Calculated properties

Q: What does LDA give for rhombohedral ZnCdGaAl3O8 [#160]?
A: The electron effective mass m* is 0.30 m₀.

Q: What does LDA give for cubic tin ditelluride [#227] (remark: without LO-TO splitting)?
A: The ω_max(Γ) is 135 cm-1.

Task: estimate the PBE result for Sn3GeO8 [Cmmm].
Answer: directionally averaged hole effective mass (harmonic mean) 1.553 m₀

Task: estimate the PBE0@PBE result for InGaSe2 [P63mc].
Answer: calculated lowest direct bandgap 1.765 eV

Q: What does PET-OMat-S (machine-learned potential) give for tetragonal In2MnSnTe4 [#121]?
A: The E_form is -0.2 eV per atom.

Q: What does RPBE give for orthorhombic WMoN2 [#25]?
A: The DOS within ~0.2 eV of EF is 0.544 states/eV per atom and the mean Fermi speed is 5.231 10⁵ m/s.

Q: What does PBEsol give for tetragonal Ge3Si [#115] (remark: without LO-TO splitting)?
A: The ω_max(Γ) is 395 cm-1.

Q: What does PET-OMat-S (machine-learned potential) give for A15 triniobium aluminide [#223] (-0.5% (110) biaxial strain)?
A: The elastic strain energy is 0.394 meV/atom and the average in-plane stress (tensile positive) is -0.765 GPa.

Task: estimate the PBE result for K2Mg2SbBi [P4mm] (remark: doubtful).
Answer: ε∞ (isotropic average) 9.347

Task: estimate the rVV10 result for cubic FeNiS2 [#227].
Answer: DOS within ~0.4 eV of EF 0.919 states/eV per atom, spin polarization P close to the Fermi level -42.41 % and maximum local spin moment 2.559 Bohr magnetons

Q: What does PET-OMAD-S (machine-learned potential) give for Sc7InN8 [P2/m] (-1.2% uniaxial strain along [001])?
A: The elastic strain energy is 1.923 meV/atom and the σ_uniaxial (tensile > 0) is -4.453 GPa.

Task: estimate the PBE result for WNbO4 [Cmmm] (+4.5% biaxial strain in the (001) plane).
Answer: DOS within ~0.2 eV of EF 0.488 states/eV per atom